Simulation summary

Ba1 Hf6 N9 (P-31m, no. 162) | r²SCAN | ρ 8.81 g cm⁻³ | ΔE vs. competing phases 81 meV/atom | E<sub>coh</sub> 6.90 eV/atom | DOS at E<sub>F</sub> 0.36 per eV per atom
Ba1 Mn1 O8 S2 (P321, no. 150) | r2SCAN+U (remark: the magnetic order is undecided) | site magnetic moment (max.) 4.30 Bohr magnetons | saturation magnetization 0.34 T | magnetic energy difference ΔE = E<sub>other</sub> − E<sub>FM</sub> (lowest-energy other order) 0.0 meV per magnetic atom
B6 Br1 K3 O10 (R3m, no. 160) | r²SCAN | ρ 2.68 g cm⁻³ | ΔE vs. competing phases -12 meV/atom | E<sub>coh</sub> 6.01 eV/atom
Cr1 O3 Sc1 (R3c, no. 161), (11-23)-oriented surface | r²SCAN (remark: may be polar) | γ<sub>surf</sub> 1.88 J/m²
Ag2 S3 (Fdd2, no. 43), Cl on the S site | a hydrogen-like model (on r2SCAN+rVV10's band mass) (remark: a hydrogen-like estimate) | depth of the defect's deepest level from the nearer band edge 0.07 eV | energy of the defect's acceptor level (E<sub>VBM</sub> = 0) 0.07 eV
Cs1 La1 O7 V2 (P6<sub>3</sub>/mmc, no. 194) | r²SCAN | formation energy -2.89 eV/atom
ordered Ge<sub>0.125</sub>Si<sub>0.875</sub> (P2<sub>1</sub>, no. 4) | r2SCAN+rVV10 | formation energy 0.04 eV/atom
O2 Pb1 (P-3m1, no. 164) | r²SCAN | shear elastic modulus 24 GPa | Young modulus 61 GPa
Nb14IrAl6C7 (P63/m) | r²SCAN | ρ 7.07 g cm⁻³ | ΔE vs. competing phases 71 meV/atom | E<sub>coh</sub> 6.71 eV/atom | DOS at E<sub>F</sub> 0.41 per eV per atom
Ga1 Te2 Tl1 (C2, no. 5) | HSE | formation energy -0.45 eV/atom
B1 H2 O5 V1 (P-1, no. 2) | r2SCAN+U+rVV10 | volume per atom 10.1 Å³/atom
Cl1 In1 O1 (Pmmn, no. 59), Zn on the In site | derived from HSE06, and from the study of a defect (r2SCAN+rVV10, against HSE06's band edges, with one trapped carrier's self-interaction removed) | energy separation between the dopant's acceptor level and the closer band edge 1.41 eV